DFT results

crystal; system; method; remark; result
a-InGaZnO (In:Ga:Zn = 3:2:1); "Zn atom (bonded to 5 O; 3.65 Å from the defect) at an O vacancy holding one H (charge +1; as H on metal; the missing O was bonded to 3 In and 1 Ga; nearest metals Ga at 2.1 Å, In at 2.2 Å, In at 2.3 Å, In at 2.6 Å and Zn at 3.6 Å)"; HSE06 on r²SCAN geometries; "such values missed their lab check; a learned potential made the glass"; ⁶⁷Zn NMR quadrupolar coupling parameter C_Q 24.7 MHz
amorphous In-Ga-Zn oxide (In:Ga:Zn = 1:1:2); "Zn atom (bonded to 3 O; to 4 O without the defect; 3.78 Å from the defect) at interstitial H (charge -1; as a hydroxyl; nearest metals Ga at 2.3 Å, Zn at 2.4 Å, Zn at 2.5 Å, Ga at 2.6 Å and In at 2.8 Å)"; r²SCAN; "such values missed their lab check; a learned potential made the glass; metals trap two of the electrons, and in HSE06 such forms are almost never as stable as charge +1; includes a lasting rearrangement of the glass; the sign means little, as η is near 1"; "⁶⁷Zn NMR quadrupolar coupling parameter C_Q 12.0 MHz; EFG asymmetry parameter η 0.96"